DFT results

Calculations on monoclinic SiGeO4 (#14) with DFT-PBE yield an average bond length from Si to its 6 closest atoms of 1.813 Å.
With DFT-PBE, we obtain for ZnSiO3 (C2/m) an average bond length from Si to its 6 closest atoms of 1.819 Å.
Calculations on HfSiO4 (P21/c) with DFT-PBEsol yield an average bond length from Si to its 6 closest atoms of 1.829 Å.